orthorhombic SnZnS2 (space group Pmc2_1, orthorhombic) by r²SCAN+rVV10 => shear modulus (Hill average) 12.62 GPa, Young's modulus (Hill average) 31.39 GPa, highest zone-centre vibration of the computed cell 358.4 cm⁻¹, Poisson's ratio (Hill average) 0.243
Ga7P6As (space group R3m) by PET-MAD-S 1.6 (machine-learned potential) => volume 20.6 Å³/atom